InGaZnO4 [P2/m], vacancy of In, with its cations ordered, on the In site with 6 O neighbours at a mean 2.19 Å, net spin 1 μB at charge 0 and 2 μB at charge -1, in a metastable form at charge 0
functional: DD-r2SCAN
remark: may be a broken-symmetry spin state; one charge is never the lowest (negative U)
mass-weighted displacement ΔQ between the charge states (0/-1): 3.50 amu^½ Å
largest displacement of an atom between the charge states (0/-1): 0.22 Å

H at the (10-11)[1-210] symmetric tilt grain boundary in hcp Ru, 1.52 solute atoms per nm²
functional: DFT-PBEsol
remark: the same calculation in r2SCAN missed its lab check
segregation energy from its most stable site in bulk Ru (negative if bound) (most stable site): -0.07 eV

low quartz (silicon(IV) oxide), C substitutional on O neighboring a C substitutional on O, charge +1, spin 1/2, about C1 symmetry, nucleus: Si with 3 O at 1.59 to 1.60 Å and 1 C at 1.88 Å, 3.08 Å from the atom with the most spin
functional: DFT-HSE06
remark: this charge is never the stable one; the isotropic part lacks core polarization
principal ²⁹Si hyperfine value (smallest in size): -79.7 MHz
principal ²⁹Si hyperfine value (middle in size): -79.9 MHz
principal ²⁹Si hyperfine value (largest in size): -104 MHz

wurtzite CdS [P63mc], Sn on Cd's site
functional: DFT-HSE06
remark: a charge may not be stable
emission width at 300 K (hole capture at charge +1): 0.47 eV

missing O atom near the interface of amorphous ZrO2 with amorphous Al2O3, 1.9 Å into the amorphous Al2O3 from interface 1, total charge +1, reaction: H in the O vacancy → the vacancy + H on a nearby anion
functional: r2SCAN + harmonic transition-state theory
remark: one path at one site in one model; the reactants have a lower arrangement; only H's modes are counted; no tunnelling; not checked against measurements
kinetic isotope effect on the forward rate, hydrogen over deuterium (at 125 °C): 1.7
kinetic isotope effect on the forward rate, hydrogen over deuterium (at 400 °C): 1.5

hydroxyl-covered monoclinic HfO2(-111) with OH densities of 2.3 nm⁻² (terminal) and 2.3 nm⁻² (bridging), surface O atom (bonded to Hf, and to C of the adsorbate; accepting an H bond from O; level with the adsorbate-free surface's top heavy atom) beside reacted CH2 (turned into CH3 (with H from the slab, on O)), surface coverage 0.76 nm⁻²
functional: HSE06 ΔSCF on r2SCAN+rVV10 geometries
remark: its lab check passed, but had no case like this; other products may be lower
core-level O 1s binding energy (from the vacuum level of the adsorbate-free surface, calibrated to one measured line): 535.81 eV
core-level O 1s binding-energy shift (relative to the substrate's own line): 0.61 eV

SiH2F-H oxidation at the Si-H bond (oxidant: AcOOH, solvent: water), 1 M etchant, +3 explicit H2O, multi-step oxidation
functional: DLPNO-CCSD(T)/CBS//B3LYP-D4 plus ωB97M-V/SMD solvation
remark: this method missed its lab check
Gibbs energy of the reactant complex relative to the separated reactants (25 °C): 25.3 kJ/mol
Gibbs energy of the first transition state relative to the separated reactants (Si-O forms and H transfer, 25 °C): 46.2 kJ/mol
Gibbs energy of the intermediate relative to the separated reactants (adduct, 25 °C): 47.0 kJ/mol
Gibbs energy of the second transition state relative to the separated reactants (H-O forms, Si-H breaks, O-O breaks and H transfer, 25 °C): 90.4 kJ/mol
Gibbs energy of the product complex relative to the separated reactants (25 °C): -433.9 kJ/mol

adsorbed BF3 on the O-terminated TiN(111) surface, where O fully occupies the next N layer and every third O carries one H, adsorbed without dissociation, 1.08/nm²
functional: rev-vdW-DF2
remark: not checked against measurements; an idealized termination
adsorption energy (negative if bound): -1.28 eV